DFT results

| Compound | Symmetry | System | Method | Average DOS within approximately ±0.4 eV of the Fermi level [states/eV per atom] |
|---|---|---|---|---|
| NiPdZn10 | Imm2 | - | DFT-LDA | 0.283 |
| Sc4InN3 | P63/mmc | Ta substituting for Sc (3-fold site), 1 in 24 | MVS | 0.237 |
| Ca2AuCuP2 | P-6m2 | neutral P vacancy (next to 3 Cu), 24-atom cell | OFR2 | 0.300 |
| Au5Cu3Sn8 | P-3m1 | neutral Sn-on-Au antisite (site 2 of 3), 48-atom cell | r²SCAN | 0.355 |